formula & case & theory & remark & result \\
\hline
Ru(acac) adsorbed on Al-terminated RuAl(100) & acac: acetylacetonate & rev-vdW-DF2 & this method missed its lab check & formation energy (against Ru(s), CH4(g), H2O(g) and H2(g)) 4.02 eV \\
interstitial Ag atom in the vicinity of the a-HfO$_{2}$/a-In$_{3}$GaZn$_{2}$O$_{8}$ interface & 0.5 Å into the amorphous In3GaZn2O8 from interface 2, bonded to 4 O at charge +3, bonded to 3 O + 1 Zn at charge +1, Fermi level at the VBM of amorphous In3GaZn2O8, against fcc Ag & HISS & one site in one model; includes a wider rearrangement of the stack; a hybrid's energy for a metal is a doubtful reference; not checked against measurements & formation energy (charge +3) -3.23 eV; formation energy (charge +2) -2.23 eV; formation energy (charge +1) -0.98 eV \\
atomic O adsorbed on Mo(110) precovered with 8.9 C per nm² & 1.12 nm² cell & RPBE//rev-vdW-DF2 & the same calculation in rev-vdW-DF2 missed its lab check on clean surfaces; the surface itself rearranges; the layer has a lower arrangement that the search missed; may include a further rebuilding of the surface & formation energy (against H2O(g) and H2(g)) -1.69 eV; change in adsorption energy from the clean surface (positive if weaker) -0.29 eV \\
one N atom replacing one O atom in amorphous In-Ga-Zn oxide (In:Ga:Zn atomic ratio 1:4:1) & former O site (originally 3 × Ga at 1.85/1.90/2.13 Å, 1 × Zn at 2.20 Å), E$_{F}$ at CB edge, vs. 1/2 N$_{2}$ and 1/2 O$_{2}$ & DFT (r2SCAN) & a learned potential made the glass; not checked against measurements, and a related check on crystals missed; a single hole may be bound too weakly; one site in one model & formation energy (charge 0) 4.65 eV \\
CCCCC adsorbate on the Al/Sc-terminated Al$_{3}$Sc(111) facet & - & RPBE//rev-vdW-DF2 & the same calculation in rev-vdW-DF2 missed its lab check & formation energy (against CH4(g) and H2(g)) 9.80 eV \\
one N atom replacing one O atom in amorphous In-Ga-Zn oxide (In:Ga:Zn atomic ratio 2:3:1) & O site originally coordinated by Ga (1.87 Å) and two In (2.12, 2.14 Å), E$_{F}$ at the CBM, referenced to ½N$_{2}$ and ½O$_{2}$ & DD-PBE0 & a learned potential made the glass; not checked against measurements, and a related check on crystals missed; a single hole may be bound too weakly; one site in one model & formation energy (charge 0) 4.62 eV \\
CH$_{3}$N(CH$_{2}$)CH$_{3}$/Rh(111) adsorption system & - & rev-vdW-DF2 & this method missed its lab check & formation energy (against CH4(g), NH3(g) and H2(g)) 1.65 eV \\
N_O in a-In$_{2}$O$_{3}$ & n-type limit (E$_{F}$ at the CBM), ½N$_{2}$ and ½O$_{2}$ reservoirs, O site with pre-defect bonds to In of 2.06, 2.13, 2.21 and 2.44 Å & hybrid DFT (HSE06) & a learned potential made the glass; not checked against measurements, and a related check on crystals missed; one site in one model & formation energy (charge +1) 4.93 eV; formation energy (charge -1) 4.25 eV \\
SiH3 adsorbed on Ni/Si-terminated NiSi(111) precovered with 1.9 acac per nm² & 1.54 nm² cell, acac: acetylacetonate & optB88-vdW//rev-vdW-DF2 & the same calculation in rev-vdW-DF2 missed its lab check on clean surfaces & formation energy (against SiH4(g) and H2(g)) -0.78 eV \\
one N atom replacing one O atom in amorphous In-Ga-Zn oxide (In:Ga:Zn atomic ratio 3:1:1) & at an O site with original In–O bond lengths of 2.03, 2.06 and 2.09 Å, E$_{F}$ at the CBM, referenced to ½N$_{2}$ and ½O$_{2}$ & hybrid DFT (HSE06) & a learned potential made the glass; not checked against measurements, and a related check on crystals missed; a single hole may be bound too weakly; one site in one model & formation energy (charge 0) 4.76 eV \\
V_O near the a-Al$_{2}$O$_{3}$/a-In$_{3}$GaZn$_{2}$O$_{8}$ interface & 4.2 Å from interface 1 in a-Al$_{2}$O$_{3}$, coordinated by 3 Al, E$_{F}$ at the a-In$_{3}$GaZn$_{2}$O$_{8}$ VBM, chemical potential referenced to O$_{2}$ molecules & hybrid DFT (HSE06) & one site in one model; not checked against measurements & formation energy (charge +1) 3.00 eV; formation energy (charge 0) 6.68 eV \\
SiHN(CH$_{3}$)$_{2}$(ads) on TiSi$_{2}$(021) (C49 structure, Si termination, a < c < b) & - & optB88-vdW//rev-vdW-DF2 & the same calculation in rev-vdW-DF2 missed its lab check & formation energy (against CH4(g), NH3(g), SiH4(g) and H2(g)) 0.52 eV \\
cyclo[CH2CHCHCHCHCH] adsorbed on Ru(0001) precovered with 9.8 O per nm² & 1.02 nm² cell & r2SCAN+rVV10//rev-vdW-DF2 & the same calculation in rev-vdW-DF2 missed its lab check on clean surfaces; an adsorbed state may be short-lived & formation energy (against CH4(g) and H2(g)) 5.39 eV; change in adsorption energy from the clean surface (positive if weaker) 0.98 eV \\
SiH$_{2}$N(CH$_{3}$)$_{2}$ surface species on an MoSi$_{2}$(112) slab (tetragonal, Si-terminated) & - & rev-vdW-DF2 & this method missed its lab check & formation energy (against CH4(g), NH3(g), SiH4(g) and H2(g)) -0.11 eV \\
molecular N$_{2}$ at an interstitial site in a-InGaZnO$_{4}$ & next to a void, where at charge 0 it settles as molecular N$_{2}$, both N atoms lacking metal bonds, Fermi level at the bottom of the conduction band, N$_{2}$ gas as the reference state & hybrid DFT (HSE06) & a learned potential made the glass; not checked against measurements; without dispersion; one site in one model & formation energy (charge 0) 1.44 eV \\
one extra H2O molecule (intact or dissociated into two OH groups) in amorphous In-Ga-Zn-O (In:Ga:Zn = 2:1:2) & at a site beside a void where it rests at charge 0 as two hydroxyls, with O bonded to Ga at 2.10 Å, Zn at 2.19 Å, In at 2.28 Å, and O bonded to Ga at 1.92 Å, Zn at 2.20 Å, In at 2.22 Å, Fermi level at the conduction band minimum, against water vapour & HSE06 (relaxed in HSE06) & a learned potential made the glass; not checked against measurements, and a related check on crystals missed; without dispersion; one site in one model & formation energy (charge 0) -0.32 eV \\